Simulation summary

| compound | symmetry | system | functional | bulk resistivity at room temperature [μΩ·cm] |
|---|---|---|---|---|
| Ta<sub>2</sub>RhAl<sub>5</sub> | No. 123 | on the lattice of W2RhAl5 | PBEsol | 43 |